Calculated properties

* orthorhombic germanium(II) sulfide in Pnma, ε_biax = +1% in the (100) plane: rev-vdW-DF2 E_strain 1.227 meV/atom, average in-plane stress (tensile positive) 0.963 GPa
* Pb2SbVO6 in Amm2, ε_biax = +0.75% in the (100) plane: PET-MAD-S 1.6 (machine-learned potential) E_strain 0.414 meV/atom, average in-plane stress (tensile positive) 0.505 GPa